DFT results

the aqueous cleavage of the Si-O bond of SiF3-OSiF3 (a cluster model of SiO2) by HF with H3O⁺, 3 further explicit waters, etchant at 1 mol/L, its parts already together, associative path by ωB97M-V/C-PCM//B3LYP-D4 (remark: this method missed its lab check; rough, as its top isn't a saddle) → Gibbs energy barrier at 25 °C (largest rise from the reactants or any minimum reached first) 68.6 kJ/mol, log10 of the Eyring rate per bond in s⁻¹ (25 °C, 1 mol/L of preassociated etchant) 0.8
zinc-blende ZnS(110), with one H2S for each top Zn, a third of them split into SH and H, surface S atom (bonded to 3 Zn; accepting an H bond from S; 1.9 Å below the surface's top heavy atom; one of 4 alike) by r2SCAN on r2SCAN+rVV10 geometries (remark: the surface is metastable, as it has a lower form) → Bader charge of S (ground state) -0.94 e, Bader charge of S (with the core hole, counting its charge) -0.59 e, range of the initial-state S 2p3/2 shifts over the like atoms (highest less lowest) 0.33 eV
gas-phase dissociation InH(OtBu)⁻ → In(OtBu) + H⁻ by ωB97M-V//ωB97X-D3(BJ) (remark: not checked against measurements) → dissociation energy at 0 K 2.02 eV
alpha-quartz SiO2 in P3221, Ge on Si's site next to N on O's site, charge -1, atom: O with 1 Si at 1.60 Å and 1 Ge at 1.79 Å, 1.8 Å from the defect by r2SCAN ΔSCF (remark: such values missed their lab check) → core-level O 1s binding-energy shift (relative to the perfect crystal) -1.79 eV, initial-state part of the O 1s shift (relative to the perfect crystal) -1.32 eV, final-state (screening) part of the O 1s shift (relative to the perfect crystal) -0.47 eV
alpha-Al2O3 in R-3c, S on O's site, net spin 1 μB at charge +3 and 0 μB at charge +2, in a metastable form at charge +2 by DD-r2SCAN (remark: it has rearranged away from the named sites; one charge is never the lowest (negative U); such values missed their lab check) → relaxation energy (charge +3, from the geometry of charge +2) 2.03 eV, relaxation energy (charge +2, from the geometry of charge +3) 2.91 eV
h-BN-like Al$_{0.75}$Sc$_{0.25}$N with 8.33% Ga substitution on the cation sublattice, layers constrained to be planar, on a wurtzite-phase (0001) template at -1% epitaxial strain, single quasirandom Al$_{32}$Sc$_{12}$Ga$_4$N$_{48}$ supercell by HSE06 on r2SCAN+rVV10 geometries (remark: not checked against measurements) → energy relative to the wurtzite film 379.7 meV per formula unit
the reaction CH3CH2CH2CH3* → CH3CH2CH2CH2* + H* on Pt(111) by RPBE//rev-vdW-DF2 → energy of the transition state relative to the gas-phase reactant 1.24 eV
Ru atom dissolved interstitially in amorphous Nb$_2$O$_5$, q = +1 e, Fermi level in mid-gap, arithmetic mean over the global-minimum sites of the cells by HSE06 on r2SCAN geometries (remark: not checked against measurements; a learned potential made the glass; charge or spin leaves the guest in some cells; an electronic state is unsure) → solution energy (against a free Ru atom) -4.89 eV